Simulation summary

[G0W0 with spin-orbit coupling] Sb2TeSe2 (space group R3m): theoretical energy gap = 0.3 eV
[r²SCAN] Ga3P6N13 (space group R3m, rhombohedral), (01-12) slab (remark: may be polar): specific surface energy = 2.0 J m⁻²
[r²SCAN] MgNi5P2 (space group Immm, orthorhombic): net magnetic moment μ = 0.0 μB/atom
[r²SCAN+rVV10] Zr2Bi (space group I4/mmm, tetragonal): V/N = 24 Å³ per atom
[r²SCAN] Hf6N (space group R-3): shear modulus μ = 68 GPa, E = 175 GPa
[r²SCAN+rVV10] Cs5AsSe4 (space group P21, monoclinic), (001) slab: ionization potential (semilocal DFT) = 2.73 eV, electron affinity (semilocal DFT) = 0.88 eV
[r²SCAN] Al2F7 (space group R3m, rhombohedral), (01-15) slab (remark: may be polar): specific surface energy = 0.9 J m⁻²
[r²SCAN+rVV10] Li3Cd28VSe32 (space group P-42m, tetragonal): theoretical energy gap = 0.7 eV
[r²SCAN] BiGe24Si11O71F (space group P1, triclinic): E_form = -2.1 eV atom⁻¹
[r²SCAN+rVV10] In13Ge2B2As15S64 (space group P1, triclinic): V/N = 25 Å³ per atom
[r²SCAN+rVV10] Cs2K2Sr2Ti3Ta2O14F2 (space group Fmm2, orthorhombic): net magnetic moment μ = 0.0 μB/atom
[DD-RSH-CAM with spin-orbit coupling] GeS2 (space group I-42d): offset of the lowest direct gap above the band gap calculated with DD-RSH-CAM = 0.09 eV
[HSE06] Na7O3(OH) (space group P4/nmm, tetragonal): theoretical direct gap E_g^dir = 3.55 eV
[r²SCAN] YRh3 (space group P63/mmc, hexagonal): shear modulus μ = 69 GPa, E = 185 GPa
[r²SCAN+rVV10] Sr3Rh3Zn (space group Cmcm): incompressibility = 62 GPa
[HSE06] vanadium monoxide (space group Pmmn, orthorhombic): theoretical direct gap E_g^dir = 3.59 eV
[HSE06] ordered Mg2.75Zn0.25PN (space group P1, triclinic): theoretical direct gap E_g^dir = 2.25 eV
[r²SCAN+D4] YCuI4 (space group C2/m), (20-1) surface: specific surface energy = 0.1 J m⁻²
[r²SCAN+rVV10] HgSn(BO3)2 (space group R-3, rhombohedral): m_e* = 0.45 mₑ
[r²SCAN] AlGeAsO6 (space group P42nm, tetragonal): shear modulus μ = 158 GPa, E = 390 GPa
[r²SCAN] Cd3(BO3)2 (space group Pnnm), neutral Cd vacancy, Cd-rich: E_f = 4.7 eV
[r²SCANh] Ti15TeO32 (space group Fmm2, orthorhombic): V/N = 10 Å³ per atom
[HSE06] Cd8GeSi3O16 (space group C222): theoretical energy gap = 3.1 eV
[HSE06] LiSiC (space group P-3m1, trigonal): theoretical energy gap = 0.0 eV